Computed values

Compound, Symmetry, Case, Theory, Remark, Result
wurtzite aluminum nitride, -, "Li–C complex (LiAl–CN), charge -2, C3v symmetry, local vibrational mode: the only one, mostly of atoms other than the defect's C and Li, in a phonon gap", r²SCAN, -, "share of the mode's kinetic energy (on a nearby N) 0.16; share of the mode's kinetic energy (on an N 2.00 Å from the defect's Li, the higher in share of 2 such) 0.13; share of the mode's kinetic energy (on a nearby Al) 0.07; share of the mode's kinetic energy (on an N 2.00 Å from the defect's Li, the lower in share of 2 such) 0.06; share of the mode's kinetic energy (on the defect's C) 0.03; share of the mode's kinetic energy (on an N 1.99 Å from the defect's Li) 0.03"
Zn4SeS3, P-43m, "Pb on Zn's site, an ordered alloy", HSE06, "spin-orbit coupling matters here, and is left out; the host's gap may be too narrow", transition level above valence band (+2/+1) 0.60 eV; transition level below conduction band (+2/+1) 2.43 eV; transition level above valence band (+1/0) 1.02 eV; transition level below conduction band (+1/0) 2.01 eV
reaction NiCp(NO)* → Ni(NO)* + (Cp)* on Al/Ni-terminated NiAl(110) precovered with 3.0 (Cp) per nm², -, surface cell area 1.64 nm², harmonic transition-state theory on r²SCAN+rVV10//rev-vdW-DF2, "the same calculation in rev-vdW-DF2 missed its lab check on clean surfaces' barriers; a lower path may have been missed; only an estimate, as no saddle converged; may be too fast, as any rise to the separated fragments isn't counted", "log10 of the forward rate constant in s⁻¹ (200 °C) -12.3; log10 of the forward rate constant in s⁻¹ (300 °C) -7.6; log10 of the forward rate constant in s⁻¹ (400 °C) -4.2; log10 of the reaction probability per collision from the gas (300 °C, if the layer doesn't block it) -8.7"
4H-SiC, P63mc, "Be on Si's site next to interstitial F, 4H polytype, charge 0, spin 1/2, on the hexagonal site of Si, about Cs symmetry, nucleus: C with 4 Si at 1.88 to 1.89 Å, 2.84 Å from the atom with the most spin", r²SCAN on HSE06 geometries, -, net spin on the atom (in its Voronoi cell) 0.057 electrons
"free-standing ZrO2 slab (parent phase: monoclinic P21/c, orientation: (001), cation layers: 6)", -, dopants in the second cation layer: 1 Hf for Zr in a bare 2×1 cell of 54 Å², r²SCAN+rVV10, not checked against measurements, solution energy (taking up monoclinic HfO2 and giving off monoclinic ZrO2) -0.001 eV per Hf; change on doping in the vacuum-level step (face near the dopants minus far face) 0.02 eV
clean Ir(111), -, "surface Ir atom (bonded to 9 Ir, and to Co of the adsorbate; level with the adsorbate-free surface's top heavy atom) beside reacted Co(CO)3(NO) (split into C2CoNO3 (on Ir) and CO (on Ir)), 0.98 nm⁻² coverage", r²SCAN on r²SCAN+rVV10 geometries, other products may be lower, "Bader charge of Ir (ground state) -0.15 e; Bader charge of Ir (with the core hole, counting its charge) -0.30 e"
Cu, Fm-3m, "Rh-H pair (Rh on Cu's site and interstitial H), 108-site supercell, 4.00 Å apart, sharing 1 host neighbour, H beside 6 Cu", r²SCAN, -, change in the relaxation volume on pairing 0.1 Å³; largest displacement of a host atom 0.05 Å; Bader charge of Rh -0.43 e; shortest Rh-Cu distance 2.54 Å; displacement of Rh off the lattice site 0.01 Å; Bader charge of H -0.28 e
As vacancy near the interface of pseudomorphic In0.5Al0.5As on In0.5Ga0.5As(001), -, "6.6 Å into the In0.5Ga0.5As from interface 1, at a site bonded to 2 Ga + 2 In, Fermi level at the VBM of In0.5Ga0.5As, against grey As", HSE06, one site in one model; the defect moves or rebonds away from this site; not converged with the cell's size; not checked against measurements, formation energy (charge -3) 5.69 eV
"SiO2(101) (α-cristobalite, 4.9 single silanols/nm²)", -, "band of the Si-O stretch of OH bonded to Si (the lower in wavenumber of 2 such; one mode per cell) at the reacting site after the step O-H* + Hf(MeCp)2Me(OMe) → O-Hf(MeCp)2(OMe)* + CH4, cell area 1.6 nm²", rev-vdW-DF2, such values missed their lab check in r2SCAN+rVV10; the product may have lower forms, harmonic wavenumber 909 cm-1
bare Al(111), -, "surface Al atom (bonded to 8 Al, and to Cl of the adsorbate; 0.1 Å above the adsorbate-free surface's top heavy atom) beside reacted ClF3 (split into Cl (on Al) and 3 × F (on Al)), coverage 0.91 per nm²", r²SCAN+rVV10, other products may be lower, shortest bond length Al-Al 2.73 Å; longest bond length Al-Al 2.92 Å; bond length Al-Cl (to the adsorbate) 2.42 Å
Al vacancy near the interface of pseudomorphic Al0.5Ga0.5N on GaN(0001), -, "distance 1.6 Å into the Al0.5Ga0.5N from interface 1, Ga-face GaN(0001) against Al0.5Ga0.5N, site coordinated by 4 N", r²SCAN, one site in one model; one charge is only metastable; the defect moves or rebonds away from this site; a broken-symmetry spin state; the same calculation in HSE06 missed its lab check, transition level above valence band of GaN (+2/+1) -0.08 eV
clean rutile TiO2(110), -, "ordered monolayer of the carboxylic acid C3H6O2 (R-COOH → RCOO* + H*, R = ethyl, H* on a surface anion), 3.49 molecules/nm², 2 per cell", rev-vdW-DF2, "this kind of calculation missed its lab check; sensitive to the slab's thickness; protons moved, so the layer isn't quite the equation's product", "monolayer thickness (from the uncoated surface's top atom to the molecules', not counting H) 3.2 Å"
diamond cubic Si, Fd-3m, "Bi on Si's site next to Pt on Si's site, charge 0, spin 1/2, about Cs symmetry, nucleus: Si with 3 Si at 2.32 to 2.35 Å and 1 Pt at 2.33 Å, 2.33 Å from the atom with the most spin", DD-PBE0 on HSE06 geometries, the ground state is unsure, net spin on the atom (in its Voronoi cell) 0.061 electrons
carbon interstitial close to the amorphous Al2O3/amorphous InGaZn4O7 interface, -, "0.1 Å into the amorphous Al2O3 from interface 2, bonded to 2 O + 1 Zn at charge +3, bonded to 1 Ga + 1 O + 1 Zn at charge 0", HSE06, one site in one model; the glass itself may hold the carrier; includes a wider rearrangement of the stack; the defect moves or rebonds away from this site; this method missed its lab check; includes rebonding, vertical level above valence band of amorphous InGaZn4O7 (charge +3 to +2) 2.58 eV; relaxation energy after the vertical transition (charge +3 to +2) 2.03 eV; mass-weighted displacement ΔQ between the charge states (+3/+2) 4.3 amu^½ Å
gas-phase dissociative electron attachment e⁻ + YEt2(NH2) → YEt2 + NH2⁻, -, -, r²SCAN-D4//ωB97X-D3(BJ), not checked against measurements, thermochemical threshold energy at 0 K 3.54 eV
orthorhombic palladium monosilicide (PdSi), #62, "freestanding [001]-oriented nanowire, 0.93 nm in diameter,, modeled as a periodic Pd14Si14 cell of 28 atoms", PBEsol on rescaled r²SCAN geometries, not checked against measurements; partly reconstructed from the ideal cut, excess energy over the bulk crystal (0 K) 0.685 eV/atom; excess energy per nominal surface area (0 K) 1.74 J/m²